r²SCAN+rVV10 gives Na3La2PuTe6 (C2/m) an E_hull of 0.0 meV per atom, an atomization energy per atom of 4.10 eV atom⁻¹, a calculated density of 5.59 g/cm^3 and a formation enthalpy with spin-orbit coupling of -1.538 eV atom⁻¹.
r²SCAN+rVV10 predicts that CsRb3O2 (Pn-3m) has an E_hull of 25 meV per atom, an atomization energy per atom of 2.61 eV atom⁻¹ and a calculated density of 4.44 g/cm^3.